Computed values

Mo2RhNiAl4 intermetallic (space group R-3m)
functional: MACE-MPA-0 (machine-learned potential)
lowest optical phonon frequency at Γ (imaginary shown as negative): 90.49 1/cm

3C-SiC (space group F-43m), +2% uniaxial strain along [001]
functional: MACE-MPA-0 (machine-learned potential)
strain energy per atom: 3.228 meV atom⁻¹
uniaxial tensile stress (negative in compression): 4.979 GPa

copper iron selenide (CuFeSe2) (space group R-3m), C2/m starting geometry
functional: r²SCAN
density of states within about 0.2 eV of the Fermi energy: 0.537 states/eV per atom
Fermi-surface average of v_F: 4.378 10⁵ m/s
spin polarization ratio near the Fermi energy: -17.12 %
maximum spin magnetic moment on a single atom: 3.060 μB

Ga2SeS (space group P-6m2)
functional: PET-MAD-S 1.6+D3(BJ) (machine-learned potential)
formation energy per atom: -0.8 eV per atom

As4In6PSb (space group Pm)
functional: r²SCAN
volume: 29 Å³ per atom

HfMo3O8 (space group Immm)
functional: BLYP
density of states within about 0.4 eV of the Fermi energy: 0.472 states/eV per atom
spin polarization ratio near the Fermi energy: 47.70 %
maximum spin magnetic moment on a single atom: 1.744 μB

L12 TiZn3
functional: GGA-PBE
lattice constant a: 3.924 Å
mass per unit volume: 6.708 g/cm^3
mean nearest-neighbour distance: 2.774 Å
experiment: a = 3.932 Å (Cu3Au type (L1_2), X-ray diffraction)

TaMo intermetallic (space group Cmmm)
functional: optB88-vdW
computed bandgap: 0.0 eV